Simulation summary

reaction Al(hfac)I* → Al(hfac)* + I* on Al-terminated θ-CuAl2(001), hfac: hexafluoroacetylacetonate by rev-vdW-DF2 → Al-I distance in the transition state (breaking bond) 3.01 Å, magnitude of the transition state's imaginary frequency (rigid slab) 40 cm-1, net Bader charge on the adsorbate in the transition state -2.29 e, zero-point correction to the forward barrier 0.01 eV
loss of one I atom from adsorbed AlClI3 to the Al/Rh-terminated RhAl(110) surface, leaving AlClI2* and I* by rev-vdW-DF2 (remark: the saddle is mainly another motion than the bond's breaking; further bonds break past the saddle) → Al-I distance in the transition state (breaking bond) 2.67 Å, magnitude of the transition state's imaginary frequency (rigid slab) 39 cm-1, net Bader charge on the adsorbate in the transition state -0.19 e, zero-point correction to the forward barrier -0.01 eV
Al(CH3CH(CH3)O)I* → Al(CH3CH(CH3)O)* + I* on Al-terminated Al3Ti(110) by rev-vdW-DF2 → Al-I distance in the transition state (breaking bond) 3.30 Å, magnitude of the transition state's imaginary frequency (rigid slab) 26 cm-1, net Bader charge on the adsorbate in the transition state -0.73 e, zero-point correction to the forward barrier -0.02 eV
dissociation of adsorbed AlI into adsorbed Al and I on Mo(110) by rev-vdW-DF2 → Al-I distance in the transition state (breaking bond) 3.16 Å, magnitude of the transition state's imaginary frequency (rigid slab) 7 cm-1, net Bader charge on the adsorbate in the transition state 0.03 e, zero-point correction to the forward barrier 0.00 eV